Simulation summary

We ran GGA-PBEsol on Pt$_3$CaB (space group P4mm, no. 99) and found that its second-order elastic constant C$_{33}$ is 240.4 GPa, its second-order elastic constant C$_{44}$ is 16.24 GPa, its Drude ħω_p (rms average over x, y and z) is 4.394 eV, its bare in-plane plasma frequency ω$_p$,ab is 4.276 eV, its intraband plasma energy for polarisation parallel to the c axis is 4.621 eV and its orientation-averaged ρλ product is 15.53 10⁻¹⁶ Ω m². We ran HISS+SOC on Al5As4Sb (space group R3m) and found that its calculated smallest direct gap is 1.782 eV and its directionally averaged hole effective mass (harmonic mean) is 0.274 m_e. When GaTa$_2$C MAX phase ((0001)-plane biaxial strain: +2.4%) is calculated with HSE, the calculated band gap E$_g$ is 0.00 eV. We ran r²SCAN on CoLuF$_6$ (space group R$\bar{3}$, no. 148) and found that its maximum atom-resolved spin moment is 3.221 μ_B. When HgLi$_2$SiS$_3$Se (space group Cm, no. 8) is calculated with MACE-MPA-0 (machine-learned potential), the mean atomic volume is 22.0 A^3/atom. We ran r²SCAN+D4 on delafossite AlAgO$_2$ (space group R$\bar{3}$m, no. 166) ((10$\bar{1}$0)-plane biaxial strain: +0.8%) and found that its static k value is 10.1. We ran GGA-PBEsol on ordered In$_{0.5}$Ga$_{0.5}$Se (space group Pmn2$_1$, no. 31) and found that its mean atomic volume is 23.8 A^3/atom. When ordered Sn$_{0.5}$Ge$_{2.5}$C (space group Cmm2, no. 35) (at p = 4 GPa) is calculated with GGA-PBEsol (remark: doubtful: the cell's symmetry or starting geometry may have kept it from a lower structure), the minimum optical phonon frequency ω$_{min}$ at the Γ point (imaginary modes negative) is 66.63 cm-1.